DFT results

compound & symmetry & system & theory & result \\
\hline
(010)-oriented Ga3InAl2Sb6 surface & Cm & t_film = 6.6 Å & LDA & ionization potential (IP) 4.94 eV \\
(100)-oriented Co2MoTiSi2 surface & Pmn2_1 & t_film = 7.2 Å & revPBE & density of states within about 0.2 eV of the Fermi energy 0.970 states/eV per atom \\